First-principles data

| Formula | Functional | Remark | Result |
|---|---|---|---|
| amorphous W63Co37 | r2SCAN meta-GGA | a learned potential made the glass | ρ 16.18 g/cm³; mean coordination number ⟨r⟩ 12.6; average bond length 2.734 Å; ΔE_form 0.331 eV/atom |
| amorphous aluminum silicon oxynitride (Si/(Al+Si) = 0.5, N/(N+O) = 0.12) | r²SCAN+rVV10 | a learned potential made the glass | ρ 2.812 g/cm³; Young's modulus (Y) 122 GPa; mean cation coordination number 4.19; average bond length 1.731 Å; ΔE_form -2.79 eV/atom |
| a-Ta0.65Al0.35O2.15 | r²SCAN+rVV10 | a learned potential made the glass | ρ 6.472 g/cm³; Young's modulus (Y) 97.6 GPa; mean cation coordination number 5.17; average bond length 1.903 Å; ΔE_form -3.07 eV/atom |
| a-Se0.5Ge0.31Te0.19 | r²SCAN+rVV10 | a learned potential made the glass | ρ 4.563 g/cm³; Young's modulus (Y) 17.8 GPa; mean coordination number ⟨r⟩ 2.63; average bond length 2.453 Å; ΔE_form -0.137 eV/atom |
| a-La0.75Ti0.25O1.63 | r²SCAN+rVV10 | a learned potential made the glass | ρ 5.828 g/cm³; Young's modulus (Y) 87.9 GPa; mean cation coordination number 6.54; average bond length 2.377 Å; ΔE_form -3.65 eV/atom |
| a-Te-S-Ge (30 at.% S and 20 at.% Ge, balance Te) | r²SCAN+rVV10 | a learned potential made the glass | ρ 4.542 g/cm³; Young's modulus (Y) 19.0 GPa; mean coordination number ⟨r⟩ 2.45; average bond length 2.500 Å; ΔE_form -0.0719 eV/atom |
| amorphous Hf71Zr20Y9 oxynitride with 50% N | r²SCAN+rVV10 | a learned potential made the glass | ρ 8.612 g/cm³; Young's modulus (Y) 147 GPa; mean cation coordination number 5.84; average bond length 2.159 Å; ΔE_form -2.67 eV/atom |
| Ni0.49Fe0.4Hf0.11 amorphous alloy | r2SCAN meta-GGA | a learned potential made the glass | ρ 9.502 g/cm³; mean coordination number ⟨r⟩ 12.2; average bond length 2.588 Å; ΔE_form -0.0650 eV/atom |
| amorphous As5Te80Se15 | r²SCAN+rVV10 | a learned potential made the glass | ρ 5.549 g/cm³; Young's modulus (Y) 18.6 GPa; mean coordination number ⟨r⟩ 2.25; average bond length 2.761 Å; ΔE_form 0.112 eV/atom |
| amorphous silicon boron aluminum calcium oxynitride (B/(Si+B+Al+Ca) = 0.19, Al/(Si+B+Al+Ca) = 0.08, Ca/(Si+B+Al+Ca) = 0.06, N/(N+O) = 0.55) | r²SCAN+rVV10 | a learned potential made the glass | ρ 2.710 g/cm³; Young's modulus (Y) 151 GPa; mean cation coordination number 3.96; average bond length 1.750 Å; ΔE_form -1.85 eV/atom |
| a-Al0.7K0.14B0.08Si0.08O1.4 | r²SCAN+rVV10 | a learned potential made the glass | ρ 2.679 g/cm³; Young's modulus (Y) 91.6 GPa; mean cation coordination number 4.66; average bond length 2.002 Å; ΔE_form -3.04 eV/atom |
| amorphous boron silicon oxynitride (Si/(B+Si) = 0.46, N/(N+O) = 0.33) | r²SCAN+rVV10 | a learned potential made the glass | ρ 2.170 g/cm³; Young's modulus (Y) 80.4 GPa; mean cation coordination number 3.43; average bond length 1.545 Å; ΔE_form -2.07 eV/atom |
| a-Se0.87Ga0.13 | r²SCAN+rVV10 | a learned potential made the glass | ρ 4.384 g/cm³; Young's modulus (Y) 16.3 GPa; mean coordination number ⟨r⟩ 2.36; average bond length 2.388 Å; ΔE_form -0.123 eV/atom |
| a-Se0.52Sb0.26S0.22 | r²SCAN+rVV10 | a learned potential made the glass | ρ 4.466 g/cm³; Young's modulus (Y) 16.9 GPa; average bond length 2.507 Å; ΔE_form -0.0722 eV/atom |
| amorphous Zn50Si25W20Ge5 oxide | r²SCAN+rVV10 | a learned potential made the glass | ρ 4.866 g/cm³; Young's modulus (Y) 58.9 GPa; mean cation coordination number 4.35; average bond length 1.855 Å; ΔE_form -2.17 eV/atom |
| amorphous hafnium silicon oxynitride (Si/(Hf+Si) = 0.15, N/(N+O) = 0.5) | r²SCAN+rVV10 | a learned potential made the glass | ρ 9.199 g/cm³; Young's modulus (Y) 161 GPa; mean cation coordination number 5.62; average bond length 2.092 Å; ΔE_form -2.59 eV/atom |
| amorphous Zr61Hf39 oxide | r²SCAN+rVV10 | a learned potential made the glass | ρ 7.032 g/cm³; Young's modulus (Y) 142 GPa; mean cation coordination number 6.54; average bond length 2.123 Å; ΔE_form -3.68 eV/atom |
| amorphous silicon magnesium oxynitride (Mg/(Si+Mg) = 0.1, N/(N+O) = 0.2) | r²SCAN+rVV10 | a learned potential made the glass | ρ 2.513 g/cm³; Young's modulus (Y) 99.2 GPa; mean cation coordination number 4.05; average bond length 1.701 Å; ΔE_form -2.51 eV/atom |
| amorphous lanthanum silicon oxynitride (Si/(La+Si) = 0.5, N/(N+O) = 0.16) | a learned potential | - | ρ 4.723 g/cm³; number density 68.46 atoms/nm³; mean cation coordination number 5.663 |
| a-Se0.368S0.277As0.24Ge0.115 | a learned potential | - | ρ 3.554 g/cm³; number density 33.31 atoms/nm³; average coordination 2.474 |
| a-Zr0.72N0.28 | r2SCAN meta-GGA | a learned potential made the glass | ρ 6.425 g/cm³; mean coordination number ⟨r⟩ 10.7; average bond length 2.932 Å; ΔE_form -0.873 eV/atom |
| amorphous Zn65Ge25Ga10 oxide | r²SCAN+rVV10 | a learned potential made the glass | ρ 5.137 g/cm³; Young's modulus (Y) 82.5 GPa; mean cation coordination number 4.31; average bond length 1.928 Å; ΔE_form -1.67 eV/atom |
| a-Si0.435Al0.405Y0.16O1.72 | a learned potential | - | ρ 2.966 g/cm³; number density 74.84 atoms/nm³; mean cation coordination number 4.505 |
| a-Te0.515As0.24Si0.13Ge0.115 | a learned potential | - | ρ 4.847 g/cm³; number density 30.50 atoms/nm³; average coordination 2.778 |